First-principles data

The C_{O}–V_{O} complex in alpha-Al2O3 (space group R-3c) (charge -1, spin 1/2, about C1 symmetry, nucleus: O with 4 Al at 1.86 to 1.97 Å, 1.86 Å from the atom with the most spin) was studied in DFT-HSE06, where its principal ¹⁷O hyperfine value (smallest in size) equals -17.2 MHz, its principal ¹⁷O hyperfine value (middle in size) equals -17.3 MHz, its principal ¹⁷O hyperfine value (largest in size) equals -28.0 MHz and its core-polarization part of the isotropic ¹⁷O hyperfine coupling equals 2.44 MHz.

Within DFT-HSE06, N_{O} in zircon-type ZrSiO4 (charge 0, spin 1/2, about Cs symmetry, nucleus: O with 1 Si at 1.63 Å and 2 Zr at 2.13 to 2.29 Å, 2.83 Å from the atom with the most spin, mean of 2 alike) is found to have a principal ¹⁷O hyperfine value (smallest in size) of -4.00 MHz, a principal ¹⁷O hyperfine value (middle in size) of -4.13 MHz, a principal ¹⁷O hyperfine value (largest in size) of -15.3 MHz and a core-polarization part of the isotropic ¹⁷O hyperfine coupling of 2.81 MHz.

Within DFT-HSE06, V_{O} in monoclinic HfO2 (charge -2, spin 1, on the O site with 4 Hf at a mean 2.20 Å, about C1 symmetry, nucleus: O with 3 Hf at 2.02 to 2.12 Å, 3.81 Å from the atom with the most spin) (remark: the ground state is unsure) is found to have a principal ¹⁷O hyperfine value (smallest in size) of -2.91 MHz, a principal ¹⁷O hyperfine value (middle in size) of -2.93 MHz, a principal ¹⁷O hyperfine value (largest in size) of -6.46 MHz and a core-polarization part of the isotropic ¹⁷O hyperfine coupling of 0.69 MHz.

Ga_{Si} in alpha-quartz SiO2 (space group P3221) (charge 0, spin 1/2, about C1 symmetry, nucleus: O with 2 Si at 1.59 to 1.63 Å, 2.54 Å from the atom with the most spin) was studied in DFT-HSE06 (remark: HSE06, which gave the structure, may spread the hole too far), where its principal ¹⁷O hyperfine value (smallest in size) equals 10.1 MHz, its principal ¹⁷O hyperfine value (middle in size) equals 10.3 MHz, its principal ¹⁷O hyperfine value (largest in size) equals -31.9 MHz and its core-polarization part of the isotropic ¹⁷O hyperfine coupling equals 11.6 MHz.

Sb_{Hf} in HfZrO4 (space group Pc) (polar orthorhombic phase, Hf and Zr in alternate (001) planes, charge -2, spin 1/2, about C1 symmetry, nucleus: O with 2 Zr at 2.11 to 2.16 Å, 1 Hf at 2.19 Å and 1 Sb at 2.36 Å, 5.43 Å from the atom with the most spin) was studied in DFT-HSE06 (remark: this charge is never the stable one; a lower, rearranged state exists), where its principal ¹⁷O hyperfine value (smallest in size) equals -9.42 MHz, its principal ¹⁷O hyperfine value (middle in size) equals -9.55 MHz, its principal ¹⁷O hyperfine value (largest in size) equals -11.3 MHz and its core-polarization part of the isotropic ¹⁷O hyperfine coupling equals 0.26 MHz.

O on N's site next to interstitial H in Si2N2O (space group Cmc21) (charge -1, spin 1/2, about C1 symmetry, nucleus: O with 2 Si at 1.63 Å, part of the defect, 3.88 Å from the atom with the most spin) was studied in DFT-HSE06 (remark: this charge is never the stable one), where its principal ¹⁷O hyperfine value (smallest in size) equals -2.38 MHz, its principal ¹⁷O hyperfine value (middle in size) equals -2.39 MHz, its principal ¹⁷O hyperfine value (largest in size) equals -3.47 MHz and its core-polarization part of the isotropic ¹⁷O hyperfine coupling equals 0.05 MHz.

A vacancy of O next to a vacancy of Ti in rutile TiO2 (space group P42/mnm) (charge -1, spin 1/2, about C1 symmetry, nucleus: O with 2 Ti at 1.75 to 1.86 Å, 2.77 Å from the atom with the most spin) was studied in DFT-HSE06 (remark: this charge is never the stable one), where its principal ¹⁷O hyperfine value (smallest in size) equals -0.83 MHz, its principal ¹⁷O hyperfine value (middle in size) equals -1.05 MHz, its principal ¹⁷O hyperfine value (largest in size) equals -11.8 MHz and its core-polarization part of the isotropic ¹⁷O hyperfine coupling equals 3.37 MHz.

Within DFT-HSE06, C_{O} in MgO (charge +1, spin 3/2, about Oh symmetry, nucleus: O with 6 Mg at 2.10 to 2.13 Å, 2.96 Å from the atom with the most spin, mean of 12 alike) is found to have a principal ¹⁷O hyperfine value (smallest in size) of -1.27 MHz, a principal ¹⁷O hyperfine value (middle in size) of -1.31 MHz, a principal ¹⁷O hyperfine value (largest in size) of -8.97 MHz and a core-polarization part of the isotropic ¹⁷O hyperfine coupling of 1.90 MHz.

Al_{Zr} in monoclinic ZrO2 (space group P21/c) (charge +1, spin 1, about C1 symmetry, nucleus: O with 3 Zr at 2.03 to 2.21 Å, 2.73 Å from the atom with the most spin) was studied in DFT-HSE06 (remark: a lower, rearranged state exists), where its principal ¹⁷O hyperfine value (smallest in size) equals -0.81 MHz, its principal ¹⁷O hyperfine value (middle in size) equals -1.37 MHz, its principal ¹⁷O hyperfine value (largest in size) equals -13.4 MHz and its core-polarization part of the isotropic ¹⁷O hyperfine coupling equals 3.63 MHz.

The Hf_{In}–O_{i} complex in InGaZnO4 (space group P2/m) (Ga and Zn ordered in rows, charge +2, spin 1/2, on the In site with 6 O at a mean 2.19 Å, about Cs symmetry, nucleus: O with 1 O at 1.32 Å, 1 Ga at 2.22 Å and 1 Hf at 2.30 Å, part of the defect and with the most spin) was studied in DFT-HSE06, where its principal ¹⁷O hyperfine value (smallest in size) equals 45.2 MHz, its principal ¹⁷O hyperfine value (middle in size) equals 48.4 MHz, its principal ¹⁷O hyperfine value (largest in size) equals -227 MHz and its core-polarization part of the isotropic ¹⁷O hyperfine coupling equals 76.1 MHz.

Within DFT-HSE06, the N_{O}–H_{i} complex in rutile SnO2 (charge +1, spin 1/2, about Cs symmetry, nucleus: O with 1 H at 0.98 Å and 3 Sn at 2.16 to 2.24 Å, 2.72 Å from the atom with the most spin) (remark: a lower, rearranged state exists) is found to have a principal ¹⁷O hyperfine value (smallest in size) of 4.60 MHz, a principal ¹⁷O hyperfine value (middle in size) of 5.54 MHz, a principal ¹⁷O hyperfine value (largest in size) of 5.95 MHz and a core-polarization part of the isotropic ¹⁷O hyperfine coupling of -0.51 MHz.

Ga on In's site next to a vacancy of In in bixbyite In2O3 (space group Ia-3) (charge 0, spin 1/2, on the In site with 6 O at a mean 2.19 Å and the In site with 6 O at a mean 2.19 Å, about C1 symmetry, nucleus: O with 1 O at 1.31 Å and 2 In at 2.44 to 2.47 Å, 1.31 Å from the atom with the most spin) was studied in DFT-HSE06, where its principal ¹⁷O hyperfine value (smallest in size) equals 30.8 MHz, its principal ¹⁷O hyperfine value (middle in size) equals 36.1 MHz, its principal ¹⁷O hyperfine value (largest in size) equals -211 MHz and its core-polarization part of the isotropic ¹⁷O hyperfine coupling equals 67.8 MHz.

Within DFT-HSE06, Cu on Zn's site in wurtzite ZnO (space group P63mc) (charge +1, spin 1, about C1 symmetry, nucleus: O with 1 Cu at 1.91 Å and 3 Zn at 1.99 to 2.02 Å, 1.91 Å from the atom with the most spin) is found to have a principal ¹⁷O hyperfine value (smallest in size) of 3.69 MHz, a principal ¹⁷O hyperfine value (middle in size) of -6.98 MHz, a principal ¹⁷O hyperfine value (largest in size) of -16.9 MHz and a core-polarization part of the isotropic ¹⁷O hyperfine coupling of 8.93 MHz.

The C_{O}–H_{i} complex in β-Ga2O3 (space group C2/m) (charge 0, spin 1/2, on the O site with 3 Ga at a mean 1.91 Å, about Cs symmetry, nucleus: O with 3 Ga at 1.84 to 1.94 Å, 3.0 Å from the atom with the most spin, mean of 2 alike) was studied in DFT-HSE06 (remark: this charge is never the stable one), where its principal ¹⁷O hyperfine value (smallest in size) equals -4.32 MHz, its principal ¹⁷O hyperfine value (middle in size) equals -4.40 MHz, its principal ¹⁷O hyperfine value (largest in size) equals -12.5 MHz and its core-polarization part of the isotropic ¹⁷O hyperfine coupling equals 1.91 MHz.